Simulation summary

With hybrid DFT (HSE06), we obtain for Al on Si's site next to interstitial Na in α-quartz SiO2 (P3221) (charge -1, spin 1/2, about C1 symmetry) (remark: this charge is never the stable one) a sum of Al atomic spin populations of 0.00 electrons, a sum of Na atomic spin populations of 0.00 electrons, a sum of O atomic spin populations of 0.42 electrons and a sum of Si atomic spin populations of 0.57 electrons.

With ωB97M-V/SMD//B3LYP-D4, we obtain for the first saddle point along the Si–O bond-breaking path for Si(OSiH$_3$)(OH)$_2$-OSiH$_3$ (SiO$_2$ cluster model) + F⁻ in water (2 further explicit waters, etchant at 1 mol/L, associative path; at this point: Si-F forms) a bond order (Wiberg) of the Si–O linkage to the departing fragment of 0.68, an IAO charge on the central Si atom of 1.90 e, a partial charge on the leaving oxygen from intrinsic atomic orbital analysis of -1.02 e and a WBI(Si–F, forming) of 0.24.

Calculations on C on O's site next to interstitial Li in monoclinic HfO2 (P21/c) (charge 0, spin 1/2, on the O site with 4 Hf at a mean 2.20 Å, about C1 symmetry, nucleus: O with 3 Hf at 2.04 to 2.15 Å, 2.9 Å from the atom with the most spin) with hybrid DFT (HSE06) yield an a$_{iso}$(¹⁷O) of -9.57 MHz, a uniaxial hyperfine constant b of the oxygen-17 nucleus (A∥ = a + 2b) of -4.66 MHz, a Voronoi atomic spin population ρ of 0.031 electrons, an atomic s spin population ρ$_s$ (PAW sphere) of 0.001 electrons and a site-projected net spin of p character (PAW sphere) of 0.022 electrons.

Calculations on Li on Ga's site next to Zn on Ga's site in wurtzite GaN (P63mc) (charge -1, spin 1, about Cs symmetry, nucleus: Ga with 4 N at 1.92 to 1.96 Å, 4.78 Å from the atom with the most spin, mean of 2 alike) with hybrid DFT (HSE06) yield a C$_Q$(⁶⁹Ga) of 9.74 MHz, an electric field gradient asymmetry parameter of 0.51, a Voronoi atomic spin population ρ of -0.005 electrons, an atomic s spin population ρ$_s$ (PAW sphere) of -0.006 electrons, a site-projected net spin of p character (PAW sphere) of -0.011 electrons and a N$_d$↑ − N$_d$↓ in the atom's PAW sphere of 0.009 electrons.

Calculations on CH$_3$CH(CH$_3$)O* dissociation to CH$_3$CH(CH$_2$)O* and H* on C54-phase TiSi$_2$(131) with mixed Si/Ti termination (indexed with a < b < c) with RPBE//rev-vdW-DF2 (remark: not checked against measurements) yield a surface reaction energy ΔE, each adsorbate in its own cell of 0.55 eV.

Calculations on an O atom (bonded to 1 In, 1 Ga and 2 Zn; 3.04 Å from the defect) at an O vacancy (charge +2; the missing O was bonded to 2 In and 2 Zn; nearest metals Zn at 2.1 Å, In at 2.2 Å, In at 2.3 Å, Zn at 2.5 Å and Ga at 2.7 Å) in a-InGaZnO$_4$ obtained at a quenching rate of 3 K ps⁻¹ with LAK on r2SCAN geometries (remark: such values missed their lab check; a learned potential made the glass; includes a lasting rearrangement of the glass) yield a ¹⁷O quadrupole coupling constant (C_Q) of -3.14 MHz.

Calculations on a niobium adatom on aluminum (111) with r2SCAN+rVV10 (remark: functionals disagree on its spin) yield a d(ad–Al), shortest, most stable site of 2.56 Å, a vertical adatom height in the most favourable adsorption site, referenced to the clean surface's outermost atom of 1.86 Å and an adatom local spin magnetic moment, magnitude, by Hirshfeld analysis at the energetically most favourable site of 2.33 Bohr magnetons.

Calculations on the reaction H2* → 2 H* on Al/Rh-terminated RhAl(110) precovered with 15.8 Al per nm² (surface cell area 1.01 nm²) with rev-vdW-DF2 (remark: this method missed its lab check on clean surfaces' barriers; the surface itself rearranges; it binds differently on the clean surface) yield a ΔΔE_TS (covered − clean, each vs. gas phase) of 1.34 eV.

Calculations on a C atom (bonded to 3 H and C) of intact adsorbed acetic acid on clean silicon (111) surface with its 2×2 adatom–rest-atom reconstruction (adsorbed at a surface density of 0.65 × 10¹⁴ per cm²) with PBEsol ΔSCF on r2SCAN+rVV10 geometries (remark: the real surface's full reconstruction is left out; at best metastable, as a reacted form is lower; a bond of the surface opens) yield a C 1s BE (vs. E$_{vac}$ of the adsorbate-free surface, one-point calibration to experiment) of 289.63 eV.

With DD-PBE0 on HSE06 geometries, we obtain for Si on Al's site next to Zn on Al's site in wurtzite AlN (P63mc) (charge +1, spin 1/2, about C1 symmetry, nucleus: N with 3 Al at 1.85 to 1.89 Å and 1 Zn at 1.95 Å, 3.28 Å from the atom with the most spin) an isotropic hyperfine parameter A$_{iso}$ of ¹⁴N of 2.83 MHz, a nitrogen-14 anisotropic hyperfine parameter (A∥ − a)/2 of 3.77 MHz, a ¹⁴N NQCC of 1.16 MHz and a Voronoi atomic spin population ρ of 0.070 electrons.

Calculations on SiCN etching by aqueous HF$_2$⁻ plus NH$_4$⁺ (cluster Si(CH$_3$)(OH)$_2$-NHSiH$_3$, Si-N bond broken) (3 extra explicit H2O, [preassociated etchant] = 1 M, associative mechanism) with PBE0-D3(BJ)/SMD//B3LYP-D4 (remark: this method missed its lab check; in ωB97M-V/SMD it lies below a neighboring minimum, so is no barrier from that side) yield a Gibbs free energy change from the isolated reactants to transition state 3 (silicon–nitrogen bond scission) at 25 °C of 17.1 kJ/mol.

Calculations on an O atom (bonded to 1 In and 2 Ga; 3.86 Å from the defect) at interstitial H (charge -1; as H on metal; nearest metals In at 1.7 Å, Ga at 2.5 Å, Ga at 3.1 Å, Ga at 3.1 Å and In at 3.2 Å) in amorphous multicomponent oxide with In, Ga and Zn cations in a mole ratio of 1:2:1 with DFT (r2SCAN) (remark: not checked against measurements; a learned potential made the glass; usually not the lowest form at this charge; without the cell's charged background, about 0.2 eV higher per unit of positive charge; with the core hole its sign may differ) yield an O 1s binding energy shift in the initial-state approximation, relative to the O mean in the pristine film of 0.22 eV and an initial-state ΔBE(O 1s) vs. the same atom without the defect of -0.09 eV.

With RPBE, we obtain for Cu substituting for W at the coincidence interface of tetragonal WSi2(110) with Ta-terminated WC-type TaN(0001) (one solute atom per 0.71 nm², matched at 4:9 surface cells, rotated by 0.2°, TaN strained by 3.1% and 2.3%) (remark: not checked against measurements; an idealized interface, with no sites tried inside the TaN) a lowest segregation energy, referenced to a substitutional site in bulk WSi$_2$ (negative values favour segregation) of -2.10 eV.

With harmonic transition-state theory on RPBE//rev-vdW-DF2, we obtain for the reaction SiH3CH3* → CH3* + SiH3* on Ru/Si-terminated CsCl-type RuSi(110) precovered with 13.4 O per nm² (surface cell area 0.97 nm²) (remark: the layer has a lower arrangement that the search missed; the surface itself rearranges; counts from the reactant's rearranged layer; the top may be too high, as its layer is in a higher form than the reactant's; may include a further rebuilding of the surface) a log10 of the reactive sticking probability at 300 °C, assuming no blocking by the layer of -46.9.

Calculations on an oxygen vacancy located in the (11$\bar{2}$0) 180° domain wall of wurtzite-structure ZnO (armchair-type inversion boundary, defect charge 0, wall area per defect 116 Å²) with r2SCAN on r2SCAN+rVV10 geometries (remark: not checked against measurements) yield an E$_b$ to the domain wall (positive if attractive) of 0.104 eV and an absolute value of the defect energy difference between the two domains of 0.000 eV.

With rev-vdW-DF2, we obtain for the surface step BH$_3$* + I* → BH$_2$* + HI* on the (111) face of copper (remark: not checked against measurements) a surface reaction energy ΔE, each adsorbate in its own cell of 2.05 eV.

With DFT (LDA), we obtain for layered hexagonal (held flat) AlN with O on 6.25% of anion sites and compensating vacancies on 2.08% of cation sites (clamped to the wurtzite phase's (0001) plane at +1% biaxial strain, Al47N45O3 cell) (remark: the same calculation in HSE06 missed its lab check) a calculated VBM–CBM gap (counting any defect levels) of 3.8 eV.

With transition-state theory on RPBE, we obtain for a single Ru adatom on a (1×1) Mo bilayer on Ru(0001) (remark: not checked against measurements; the search for paths was incomplete; a lower route may have been missed; the adatom is partly embedded, or the surface buckles under it; the added element's arrangement is assumed; the prefactor is assumed, and may be tenfold off) a single-path hopping rate in the most favorable direction at 25 °C of 1.7e+06 s⁻¹, a single-path hopping rate in the most favorable direction at 100 °C of 4.5e+07 s⁻¹, a single-path hopping rate in the most favorable direction at 250 °C of 2e+09 s⁻¹ and a single-path hopping rate in the most favorable direction at 400 °C of 1.7e+10 s⁻¹.

With DFT (r2SCAN), we obtain for an O vacancy close to the interface of polar 4H-SiC surfaces with nitrided SiO$_2$ (0.4 Å into the amorphous SiO2 from interface 1, the Si face, (0001), of 4H-SiC against nitrided SiO2, total charge 0, reaction: Si-Si + HF → Si-F + H-Si) (remark: one path at one site in one model; may include a change elsewhere in the stack; not checked against measurements) a relative energy of the initial state (zero: separated neutral site and HF gas molecule) of -0.27 eV, an energy at the top of the minimum-energy path relative to the unreacted neutral site and isolated HF of 0.72 eV and an energy of the final state with respect to the neutral site plus free HF of -1.73 eV.

With RPBE, we obtain for Nb3B4 (Immm) (remark: not checked against measurements) an electron-phonon mass enhancement parameter λ of 0.335, a λ$_{tr}$ (∥ a) of 0.329, a λ$_{tr}$ (∥ b) of 0.352, a transport electron-phonon coupling constant λ$_{tr}$ along c of 0.352 and a logarithmic average phonon frequency ω$_{log}$ of 34.6 meV.

Calculations on a wurtzite Ga$_{0.67}$Sc$_{0.33}$N(0001) capacitor with shorted CoAl(110) electrodes (8 cation layers, cation-ordered alloy with the minority species in zigzag chains, CsCl-structured CoAl strained into lattice match with the film, sharp-interface monodomain model) with LDA on r2SCAN+rVV10 geometries (remark: the same calculation in r2SCAN+rVV10 missed its lab check; the electrode is strained by up to 6.6%; includes any change in the interface's bonding) yield a ΔΦ$_B$ for electrons (P away from electrode − P toward electrode) of -0.67 eV.

Calculations on interstitial Ru in Al7BN8 (Cm) (an ordered alloy, with the pure elements as reservoirs) with hybrid DFT (HSE06) (remark: a lower state may be missing; a hybrid suits this metal reservoir poorly; not checked against measurements) yield a formation energy at the VBM for charge state -2 of 12.22 eV.

With r2SCAN with HSE06 band edges, we obtain for an Ir-for-Y substitution in Al$_5$Y$_3$O$_{12}$ garnet (remark: spin-orbit coupling matters here, and is left out; less sure for a partly filled d or f shell; the host's gap may be too narrow) a charge-state transition level (1-/2-) referenced to the VBM of 4.15 eV and a charge-state transition level (1-/2-) under the CBM of 2.10 eV.

With hybrid DFT (HSE06), we obtain for an Ag-for-Si substitution in zinc-blende Si$_{0.5}$Ge$_{0.5}$ (#216) (an ordered alloy, charge +1, spin 1, about Cs symmetry, nucleus: Ag with 4 Ge at 2.52 to 2.58 Å, part of the defect, 2.52 Å from the atom with the most spin) a Voronoi atomic spin population ρ of 0.282 electrons, an atomic s spin population ρ$_s$ (PAW sphere) of -0.003 electrons, a site-projected net spin of p character (PAW sphere) of 0.047 electrons and a N$_d$↑ − N$_d$↓ in the atom's PAW sphere of 0.047 electrons.